Simulation summary

Q: What does r²SCAN+U give for the (10-11) surface of 9R-BaMnO3 [R-3m] (ending in BaO over Ba and, on the other side, ending in Ba over O)?
A: The averaged surface energy E_surf is 0.87 J m-2, the occupied surface-state level above the bulk VBM is 0.12 eV, the E_CBM − E_SS (lowest unoccupied surface state) is 0.52 eV and the mean tensile surface stress τ (in-plane average) is 0.7 N/m.

Q: What does r2SCAN give for the (10-11) surface of Zr2RuAl3 [P63/mmc] (ending in Zr over 2 Al and, on the other side, ending in Zr over Al)?
A: The averaged surface energy E_surf is 1.96 J m-2 and the mean tensile surface stress τ (in-plane average) is 1.4 N/m.

Q: What does r²SCAN+rVV10 give for the Ag3InGa2Se6(103) surface [I-4] (terminated by 3 Ag, with Se beneath and, on the other side, terminated by 3 Se, with In2Ga beneath)?
A: The averaged surface energy E_surf is 0.48 J m-2 and the mean tensile surface stress τ (in-plane average) is 0.1 N/m.

Q: What does r2SCAN give for the TbPt2Sn(0001) surface [P6_3/mmc] (terminated by half a layer of Pt, with Sn beneath and, on the other side, terminated by half a layer of Pt, with Tb beneath)?
A: The averaged surface energy E_surf is 1.37 J m-2 and the mean tensile surface stress τ (in-plane average) is 1.2 N/m.

Task: estimate the r²SCAN+rVV10 result for the antiperovskite Sr3SnO(100) surface [Pm-3m] (Sr2O-terminated, with SrSn beneath and, on the other side, SrSn-terminated, with Sr2O beneath).
Answer: averaged surface energy E_surf 0.98 J m-2 and mean tensile surface stress τ (in-plane average) 0.8 N/m

Task: estimate the r2SCAN result for the Ti5NbC5(20-1) surface [C2/m] (Ti3C2-terminated, with Ti beneath and, on the other side, Ti-terminated, with NbC3 beneath).
Answer: averaged surface energy E_surf 2.01 J m-2 and mean tensile surface stress τ (in-plane average) 3.5 N/m

Task: estimate the r2SCAN result for the (010) surface of Zr3NiPt2ZnAl2 [Amm2] (ending in half a plane of Al over Pt and, on the other side, ending in half a plane of Al over ZrNiZn).
Answer: averaged surface energy E_surf 2.10 J m-2 and mean tensile surface stress τ (in-plane average) 1.1 N/m

Task: estimate the r2SCAN result for the Ti3IrPtIn3(0001) surface [P-6] (IrPtIn3-terminated, with 3 Ti beneath and, on the other side, terminated by 3 Ti, with IrPtIn3 beneath).
Answer: averaged surface energy E_surf 1.61 J m-2 and mean tensile surface stress τ (in-plane average) 0.5 N/m

Q: What does r2SCAN give for the TiNbO4(001) surface [Cm] (TiO-terminated, with 2 O beneath and, on the other side, Nb-terminated, with O beneath)?
A: The averaged surface energy E_surf is 1.42 J m-2 and the mean tensile surface stress τ (in-plane average) is 0.6 N/m.

Q: What does r2SCAN give for the (001) surface of La3FeO7 [Cmcm] (ending in La2O3 over 2 O and, on the other side, ending in 2 O over LaFe)?
A: The averaged surface energy E_surf is 0.93 J m-2 and the mean tensile surface stress τ (in-plane average) is 0.2 N/m.

Q: What does r2SCAN give for the (001) surface of LaAu3In4 [P4/mmm] (ending in 2 In over Au and, on the other side, ending in Au over 2 In)?
A: The averaged surface energy E_surf is 1.11 J m-2 and the mean tensile surface stress τ (in-plane average) is 0.5 N/m.

Task: estimate the r2SCAN result for the (110) surface of Ba4Si23 [Pm-3n] (ending in 2 Si over 2 Si and Si and, on the other side, ending in BaSi over Si).
Answer: averaged surface energy E_surf 0.53 J m-2 and mean tensile surface stress τ (in-plane average) 1.3 N/m